4H-silicon carbide, As_Si–H_i, at the k site of the Si sublattice, magnetization 1 μB (charge state +1) and 0 μB (charge state 0), metastable geometry in charge state +1 by HSE06 (remark: one charge is never the lowest (negative U); such energies were too low in their lab check) -> vertical emission energy for radiative electron capture at charge state +1 1.88 eV, vertical optical transition energy for electron ionization at q = 0 3.04 eV, classical (Franck-Condon) emission energy for radiative hole capture at charge 0 0.10 eV, vertical optical transition energy for hole ionization at q = +1 1.26 eV